the gas-phase dissociative electron attachment e⁻ + Hhfac → CF3CCHC(O)CF3⁻ + OH, parent molecule: hexafluoroacetylacetone (enol); PBE0-D3(BJ)//ωB97X-D3(BJ) (remark: not checked against measurements); thermochemical onset at 0 K 2.28 eV
the gas-phase ion-pair formation e⁻ + InH(NH2)2 → InH(NH2)⁺ + NH2⁻ + e⁻; ωB97M-V//ωB97X-D3(BJ) (remark: not checked against measurements; a structure keeps a stray imaginary mode); thermochemical onset at 0 K 9.12 eV
gas-phase ion-pair formation e⁻ + Mg(NH2)(OiPr) → Mg(OiPr)⁺ (rearranged) + NH2⁻ + e⁻; ωB97M-V//ωB97X-D3(BJ) (remark: not checked against measurements); thermochemical onset at 0 K 9.97 eV
gas-phase ion-pair formation e⁻ + MgMe(OH) → MgMe⁺ + OH⁻ + e⁻; CCSD(T)//ωB97X-D3(BJ) (remark: not checked against measurements); thermochemical onset at 0 K 9.64 eV
electron-impact ion-pair formation from gas-phase POI2 giving POI⁺ and I⁻; r2SCAN-D4//ωB97X-D3(BJ) (remark: not checked against measurements); thermochemical onset at 0 K 7.61 eV
the gas-phase dissociative electron attachment e⁻ + TeO2Br → TeOBr + O⁻; r2SCAN-D4//ωB97X-D3(BJ) (remark: not checked against measurements); thermochemical onset at 0 K 1.17 eV
gas-phase dissociative ionization e⁻ + SiCpMe → SiMe + Cp⁺ + 2 e⁻; r2SCAN-D4//ωB97X-D3(BJ) (remark: not checked against measurements); thermochemical onset at 0 K 11.11 eV
gas-phase dissociative ionization e⁻ + Sn(vinyl)3 → Sn(vinyl)2 + C2H3⁺ + 2 e⁻; ωB97M-V//ωB97X-D3(BJ) (remark: not checked against measurements); thermochemical onset at 0 K 10.30 eV
the gas-phase dissociative ionization e⁻ + GaMe2(SiCl3) → GaMe(SiCl3) + CH3⁺ + 2 e⁻; ωB97M-V//ωB97X-D3(BJ) (remark: not checked against measurements); thermochemical onset at 0 K 12.91 eV
gas-phase dissociative ionization e⁻ + GaH2(NHMe) → GaH(NHMe) + H⁺ + 2 e⁻; CCSD(T)//ωB97X-D3(BJ) (remark: not checked against measurements); thermochemical onset at 0 K 17.11 eV
gas-phase DI process e⁻ + SnF(NH2)3 → 2e⁻ + SnF(NH2)2⁺ + NH2; r2SCAN-D4//ωB97X-D3(BJ) (remark: not checked against measurements); thermochemical onset at 0 K 10.51 eV
gas-phase electron-impact dissociative ionization e + IrO2I → IrO2⁺ + I + 2e; r2SCAN-D4//ωB97X-D3(BJ) (remark: not checked against measurements; includes a large, rough spin-orbit shift); thermochemical onset at 0 K 13.25 eV